Ti2Fe2RhPdAl2 (P-4m2, #115) by HSE06 → electronic density of states near the Fermi level (within about 0.2 eV) 0.162 states/eV per atom, spin polarisation in the vicinity of the Fermi level 98.67 %, maximum local spin moment 1.588 μ_B
titanium tantalum niobium germanide Ti3Ta2NbGe4 (Amm2, #38), -1% biaxial strain in the (001) plane by r2SCAN → electronic density of states near the Fermi level (within about 0.2 eV) 0.325 states/eV per atom, total energy per atom referenced to zero strain 3.323 meV per atom, average in-plane stress (tensile positive) -3.186 GPa
Ti6Y2N (P-3m1), on the lattice of Ti6In2N by TM (remark: doubtful: the average over energy may be far from the value at the Fermi level itself, and can even change the other way) → electronic density of states near the Fermi level (within about 0.2 eV) 1.036 states/eV per atom
ruthenium phosphide RuP (Pnma, #62), at 4 GPa by PBEsol → electronic density of states near the Fermi level (within about 0.2 eV) 0.516 states/eV per atom
molybdenum tantalum vanadium carbide Mo2TaV3C4 (P-3m1, #164) by optB88-vdW+SOC → electronic density of states near the Fermi level (within about 0.2 eV) 0.600 states/eV per atom
TiMoS2Se2 (P3m1, #156), +3% uniaxial strain along [11-20] by GW (G0W0@PBE) → electronic density of states near the Fermi level (within about 0.2 eV) 0.077 states/eV per atom
Rh7Sn3 intermetallic (C2/m, #12), +3% uniaxial strain along [010] by AM05 → electronic density of states near the Fermi level (within about 0.2 eV) 0.774 states/eV per atom
IrTeBr (Pmmn, #59) by PBEsol → electronic density of states near the Fermi level (within about 0.2 eV) 0.175 states/eV per atom
scandium manganese copper silicide Sc2MnCuSi4 (Amm2, #38), +2.4% biaxial strain in the (001) plane, other dimensions held by BEEF-vdW → electronic density of states near the Fermi level (within about 0.2 eV) 0.526 states/eV per atom, total energy per atom referenced to zero strain 16.64 meV per atom, average in-plane stress (tensile positive) 7.368 GPa
MAX-phase Ta2GaC, +1% biaxial strain in the (0001) plane by GAM → electronic density of states near the Fermi level (within about 0.2 eV) 0.352 states/eV per atom, total energy per atom referenced to zero strain 3.204 meV per atom, average in-plane stress (tensile positive) 3.652 GPa
Ge3Si4C3 (Cm), at 4 GPa by GFN1-xTB (tight binding) (remark: doubtful: the k-mesh, or the interpolation on it, may be too coarse) → electronic density of states near the Fermi level (within about 0.2 eV) 0.052 states/eV per atom
Mn2Ni4PtPd (Pmmm), +0.75% biaxial strain in the (001) plane by r2SCAN → electronic density of states near the Fermi level (within about 0.2 eV) 0.539 states/eV per atom, spin polarisation in the vicinity of the Fermi level -29.72 %, maximum local spin moment 3.856 μ_B, total energy per atom referenced to zero strain 1.078 meV per atom, average in-plane stress (tensile positive) 1.770 GPa
vanadium platinum silicide VPt4Si5 (P3m1, #156) by r2SCAN → electronic density of states near the Fermi level (within about 0.2 eV) 0.335 states/eV per atom
Ir, +1.5% biaxial strain in the (110) plane by r2SCAN → electronic density of states near the Fermi level (within about 0.2 eV) 0.932 states/eV per atom, Fermi velocity averaged over the Fermi surface 7.727 10⁵ m/s, total energy per atom referenced to zero strain 15.36 meV per atom, average in-plane stress (tensile positive) 11.26 GPa
PtNi2CuTi4 (P4mm) by LDA → electronic density of states near the Fermi level (within about 0.2 eV) 1.335 states/eV per atom
lead zinc tin telluride Pb2ZnSnTe4 (P4/mmm, #123) by HSE06 → electronic density of states near the Fermi level (within about 0.2 eV) 0.065 states/eV per atom
Nb2WRe5 intermetallic (Imm2, #44) by SCAN+rVV10 → electronic density of states near the Fermi level (within about 0.2 eV) 0.776 states/eV per atom
Pt7Pd intermetallic (Fm-3m, #225) by GW (G0W0@PBEsol) → electronic density of states near the Fermi level (within about 0.2 eV) 1.754 states/eV per atom
TaPt2Ni (I4/mmm), +1% uniaxial strain along [001] by PBEsol → electronic density of states near the Fermi level (within about 0.2 eV) 0.412 states/eV per atom, Fermi velocity averaged over the Fermi surface 4.979 10⁵ m/s, total energy per atom referenced to zero strain 1.176 meV per atom, uniaxial stress (tension positive) 2.698 GPa
RuIrO4 (Cmmm), +1% uniaxial strain along [010] by optB88-vdW → electronic density of states near the Fermi level (within about 0.2 eV) 0.485 states/eV per atom, total energy per atom referenced to zero strain 1.404 meV per atom, uniaxial stress (tension positive) 4.241 GPa
YSc2Pb4 (Immm) by r2SCAN → electronic density of states near the Fermi level (within about 0.2 eV) 0.513 states/eV per atom
B2 CoGa (Pm-3m, #221), +3.6% uniaxial strain along [001] by SCAN (remark: doubtful: the average over energy may be far from the value at the Fermi level itself, and can even change the other way) → electronic density of states near the Fermi level (within about 0.2 eV) 0.519 states/eV per atom
Ti4AuC2As (P-6m2, #187), +1.5% uniaxial strain along [11-20] by PBEsol → electronic density of states near the Fermi level (within about 0.2 eV) 0.660 states/eV per atom, total energy per atom referenced to zero strain 0.381 meV per atom, uniaxial stress (tension positive) 1.503 GPa
Mn3Ir intermetallic (I4/mmm, #139) by optB88-vdW → electronic density of states near the Fermi level (within about 0.2 eV) 1.409 states/eV per atom, spin polarisation in the vicinity of the Fermi level 7.75 %, maximum local spin moment 0.504 μ_B; vs experiment: Mn3Ir (L12 (AuCu3 type), Pm-3m): ordered moment = 2.6 μB (for Mn)
CaLiGa3 intermetallic (I-4m2, #119), -1.5% uniaxial strain along [100] by LDA → electronic density of states near the Fermi level (within about 0.2 eV) 0.350 states/eV per atom, total energy per atom referenced to zero strain 1.185 meV per atom, uniaxial stress (tension positive) -1.257 GPa
HfAu2 intermetallic (I4/mmm, #139), at 6 GPa by LDA → electronic density of states near the Fermi level (within about 0.2 eV) 0.478 states/eV per atom, Fermi velocity averaged over the Fermi surface 3.013 10⁵ m/s
scandium nickel carbide ScNiC2 (Amm2, #38) by vdW-DF-C09 → electronic density of states near the Fermi level (within about 0.2 eV) 0.362 states/eV per atom, Fermi velocity averaged over the Fermi surface 3.042 10⁵ m/s
Pd5Mn intermetallic (Cmmm, #65) by r2SCAN → electronic density of states near the Fermi level (within about 0.2 eV) 0.755 states/eV per atom, spin polarisation in the vicinity of the Fermi level -24.12 %, maximum local spin moment 4.156 μ_B
WCu3 (Fm-3m), -3.6% biaxial strain in the (001) plane by r2SCAN-L (remark: doubtful: the average over energy may be far from the value at the Fermi level itself, and can even change the other way) → electronic density of states near the Fermi level (within about 0.2 eV) 0.597 states/eV per atom
TiAsSe4 (P2/m), on the lattice of TiAsS4 by rVV10 → electronic density of states near the Fermi level (within about 0.2 eV) 0.419 states/eV per atom
Nb5CuAl4 (P4/mmm), +1.6% biaxial strain in the (110) plane, other dimensions held by optPBE-vdW → electronic density of states near the Fermi level (within about 0.2 eV) 0.630 states/eV per atom, total energy per atom referenced to zero strain 7.162 meV per atom, average in-plane stress (tensile positive) 4.361 GPa
CrAl intermetallic (Cmcm, #63) by PBEsol → electronic density of states near the Fermi level (within about 0.2 eV) 0.849 states/eV per atom, Fermi velocity averaged over the Fermi surface 2.317 10⁵ m/s, spin polarisation in the vicinity of the Fermi level 8.12 %, maximum local spin moment 0.602 μ_B